Calculations on magnesium tin oxide (Mg6SnO8) (Fm-3m, no. 225) with r2SCAN meta-GGA yield a mass density of 4.19 g cm⁻³, an E_compound − E_competing phases of 64 meV per atom and a cohesive energy E_c of 5.11 eV/atom.
With r²SCAN+rVV10, we obtain for MgAl2Te2S2 (C2, no. 5) a total magnetic moment per atom of 0.00 μ_B/atom.
With r²SCAN+rVV10, we obtain for Cs4Na3CaSbTe3 (P4/nmm, no. 129) an E_form of -1.19 eV/atom.
With DFT (PBEsol), we obtain for Ba2Y2(CN2)5 (C2/m, no. 12) a modulus of rigidity of 22 GPa and an E-modulus of 58 GPa.
Calculations on CsYAl4CTe6 (F-43m, no. 216) with r²SCAN+rVV10 yield a volume of 29.8 Å^3/atom.
Calculations on Sr8Cu4(NO4)(AsO4)7 (Pm, no. 6) with r²SCAN+U yield a volume of 15.1 Å^3/atom.
Calculations on a (203)-oriented surface of K-Pt-Ga compound KPtGa6 (P4/nmm, no. 129) with r2SCAN meta-GGA yield a surface energy σ of 0.77 J m-2.
Calculations on PtTi16V7O40 (P-1) with r²SCAN+U yield a volume of 10.8 Å^3/atom.